We ran a mean-field microkinetic model on optB88-vdW//rev-vdW-DF2 (worse than guessing on published processes) on AB-type thermal ALD of Cu on Cu(111) (A = [CuCl]3, B = H2) (doses: 10 Pa for 2 s then 100 Pa for 10 s, with 5 s purges) (remark: this model missed its lab check; growth may be false or begin too cold, as the functionals may put it too far downhill; no growth of Cu; that may be false, as this functional puts deposition too far uphill) and found that its net number of Cu atoms deposited per unit area per cycle at 100 °C is 0.0094 atoms/nm².